Simulation summary

Task: estimate the DFT (r2SCAN) result for Y2Mg2Ru (I4/mmm, #139).
Answer: shear modulus 31.4 GPa, Young modulus 79.2 GPa, negative ratio of transverse to axial strain 0.26, density 4.56 g/cm^3, bulk modulus 51.5 GPa and universal anisotropy index A^U 1.3

Task: estimate the DFT (r2SCAN) result for Hf4PtAg (P4/mmm, #123).
Answer: shear modulus 58.8 GPa, Young modulus 154 GPa, negative ratio of transverse to axial strain 0.31, density 14.1 g/cm^3, bulk modulus 137 GPa and universal anisotropy index A^U 0.67

Q: What does DFT (r2SCAN) give for Mo3NiRh4 (I4/mmm, #139)?
A: The shear modulus is 131 GPa, the Young modulus is 340 GPa, the negative ratio of transverse to axial strain is 0.30, the density is 11.3 g/cm^3, the bulk modulus is 281 GPa and the universal anisotropy index A^U is 0.68.

Q: What does DFT (r2SCAN) give for TaV3Mo8 (Cmmm)?
A: The shear modulus is 97.0 GPa, the Young modulus is 257 GPa, the negative ratio of transverse to axial strain is 0.33, the density is 10 g/cm^3, the bulk modulus is 249 GPa and the universal anisotropy index A^U is 0.48.

Task: estimate the DFT (r2SCAN) result for La2MgCu3Zn4 (P-4m2, #115).
Answer: shear modulus 15.2 GPa, Young modulus 42.5 GPa, negative ratio of transverse to axial strain 0.40, density 6.53 g/cm^3, bulk modulus 70.8 GPa and universal anisotropy index A^U 3.8

Task: estimate the DFT (r2SCAN) result for Sr2Zn7In (P-4m2).
Answer: shear modulus 26.2 GPa, Young modulus 67.7 GPa, negative ratio of transverse to axial strain 0.29, density 5.94 g/cm^3, bulk modulus 54.6 GPa and universal anisotropy index A^U 0.68

Q: What does r2SCAN+rVV10 give for SrCuScTe3 (P2_1/m, #11)?
A: The shear modulus is 23.3 GPa, the Young modulus is 59.3 GPa, the negative ratio of transverse to axial strain is 0.27, the density is 5.62 g/cm^3, the bulk modulus is 43.2 GPa and the universal anisotropy index A^U is 1.0.

Q: What does DFT (r2SCAN) give for La5Zn3 (P4/mmm)?
A: The shear modulus is 23.8 GPa, the Young modulus is 58.8 GPa, the negative ratio of transverse to axial strain is 0.24, the density is 6.31 g/cm^3, the bulk modulus is 37.0 GPa and the universal anisotropy index A^U is 0.54.

Q: What does DFT (r2SCAN) give for Ba4Pt2Au (I-42d, #122)?
A: The shear modulus is 12.3 GPa, the Young modulus is 32.6 GPa, the negative ratio of transverse to axial strain is 0.33, the density is 8.04 g/cm^3, the bulk modulus is 31.7 GPa and the universal anisotropy index A^U is 1.0.

Task: estimate the DFT (r2SCAN) result for Zr9W4B (P63/mmc).
Answer: shear modulus 54.9 GPa, Young modulus 146 GPa, negative ratio of transverse to axial strain 0.33, density 9.33 g/cm^3, bulk modulus 143 GPa and universal anisotropy index A^U 0.09

Q: What does DFT (r2SCAN) give for LaNiGeSi2 (I4mm, #107)?
A: The shear modulus is 64.2 GPa, the Young modulus is 161 GPa, the negative ratio of transverse to axial strain is 0.25, the density is 6.16 g/cm^3, the bulk modulus is 108 GPa and the universal anisotropy index A^U is 0.05.

Q: What does DFT (r2SCAN) give for Y3Cu2Ge4 (C2/m, #12)?
A: The shear modulus is 59.6 GPa, the Young modulus is 148 GPa, the negative ratio of transverse to axial strain is 0.24, the density is 6.42 g/cm^3, the bulk modulus is 91.3 GPa and the universal anisotropy index A^U is 0.20.

Task: estimate the DFT (r2SCAN) result for Ba2Zn6Ge3 (P-62m).
Answer: shear modulus 33.2 GPa, Young modulus 82.8 GPa, negative ratio of transverse to axial strain 0.25, density 6.22 g/cm^3, bulk modulus 54.1 GPa and universal anisotropy index A^U 0.22

Task: estimate the DFT (r2SCAN) result for Fe2AuAl3 (P4/mmm, #123).
Answer: shear modulus 71.6 GPa, Young modulus 181 GPa, negative ratio of transverse to axial strain 0.26, density 8.09 g/cm^3, bulk modulus 128 GPa and universal anisotropy index A^U 0.54

Q: What does DFT (r2SCAN) give for YMg2Au (Cmcm, #63)?
A: The shear modulus is 23.2 GPa, the Young modulus is 62.1 GPa, the negative ratio of transverse to axial strain is 0.34, the density is 6.10 g/cm^3, the bulk modulus is 64.0 GPa and the universal anisotropy index A^U is 4.0.

Q: What does DFT (r2SCAN) give for La2Mg4RuPt (Amm2, #38)?
A: The shear modulus is 25.2 GPa, the Young modulus is 65.7 GPa, the negative ratio of transverse to axial strain is 0.30, the density is 5.95 g/cm^3, the bulk modulus is 55.6 GPa and the universal anisotropy index A^U is 1.1.

Q: What does DFT (r2SCAN) give for CaCuScSe3 (P2_1/m, #11)?
A: The shear modulus is 28.5 GPa, the Young modulus is 73.4 GPa, the negative ratio of transverse to axial strain is 0.29, the density is 4.83 g/cm^3, the bulk modulus is 56.9 GPa and the universal anisotropy index A^U is 1.4.

Q: What does DFT (r2SCAN) give for lanthanum metaphosphate (C222_1, #20)?
A: The shear modulus is 26.5 GPa, the Young modulus is 70.4 GPa, the negative ratio of transverse to axial strain is 0.33, the density is 3.42 g/cm^3, the bulk modulus is 66.5 GPa and the universal anisotropy index A^U is 2.3.
When LaP3O9 (amorphous) is measured, the density is 3.26 g/cm³ (melt-quenched glass).

Task: estimate the DFT (r2SCAN) result for Y2IrGa3 (Cm).
Answer: shear modulus 45.7 GPa, Young modulus 119 GPa, negative ratio of transverse to axial strain 0.30, density 8.13 g/cm^3, bulk modulus 95.1 GPa and universal anisotropy index A^U 0.54

Task: estimate the DFT (r2SCAN) result for Sr5Zn4Ga (P4/mmm, #123).
Answer: shear modulus 19.4 GPa, Young modulus 47.7 GPa, negative ratio of transverse to axial strain 0.23, density 4.36 g/cm^3, bulk modulus 29.1 GPa and universal anisotropy index A^U 0.27

Task: estimate the DFT (r2SCAN) result for Pt4GaSn (P4/mmm, #123).
Answer: shear modulus 38.8 GPa, Young modulus 108 GPa, negative ratio of transverse to axial strain 0.40, density 14.9 g/cm^3, bulk modulus 175 GPa and universal anisotropy index A^U 3.4

Q: What does r2SCAN+rVV10 give for Co(CH4N2S)2(SCN)2 (P-1, #2)?
A: The shear modulus is 12.0 GPa, the Young modulus is 30.7 GPa, the negative ratio of transverse to axial strain is 0.28, the density is 2.01 g/cm^3, the bulk modulus is 20.9 GPa and the universal anisotropy index A^U is 1.4.

Q: What does DFT (r2SCAN) give for TaNi5 (F-43m, #216)?
A: The shear modulus is 117 GPa, the Young modulus is 304 GPa, the negative ratio of transverse to axial strain is 0.29, the density is 11.4 g/cm^3, the bulk modulus is 244 GPa and the universal anisotropy index A^U is 0.03.

Q: What does DFT (r2SCAN) give for V6MnFe (P4/mmm, #123)?
A: The shear modulus is 70.1 GPa, the Young modulus is 178 GPa, the negative ratio of transverse to axial strain is 0.27, the density is 6.80 g/cm^3, the bulk modulus is 130 GPa and the universal anisotropy index A^U is 0.84.